TaPt<sub>2</sub>Si<sub>3</sub>, (010) surface slab, slab thickness of about 9 Å, surface indexed in the ordered cell by WC => calculated electronic band gap 0.00 eV
BaSrNH in Cm, monoclinic by GGA-PBEsol => formation energy from the elements -0.65 eV per atom
(100)-oriented Co<sub>3</sub>Pt<sub>3</sub>Ni<sub>2</sub> surface in Immm, orthorhombic, t<sub>film</sub> = 3.6 Å by r²SCAN => average DOS within approximately ±0.2 eV of the Fermi level 0.923 states/eV per atom, electron spin polarization in an energy window around E<sub>F</sub> -62.13 %, largest atomic spin magnetic moment 2.255 μ_B
InGaAl5P7 in R3m, neutral P vacancy (site 5 of 7), 42-atom cell, from the pure elements by r²SCAN => energy of formation 4.51 eV
Nb<sub>6</sub>SnPb in Pm-3, cubic by r²SCAN => formation energy from the elements -0.10 eV per atom
Ag2CuNTe4 in P-421m by r²SCAN+SOC => formation energy from the elements 0.31 eV per atom
Zn3Mo2O9 in P21/m, Cd substituting for Mo (site 2 of 2), 1 in 4 by vdW-DF2 => net spin magnetization integrated over the cell 0.001 μ_B, largest atomic spin magnetic moment 0.680 μ_B
ScPS4, sheet by HSE06 => EA 4.18 eV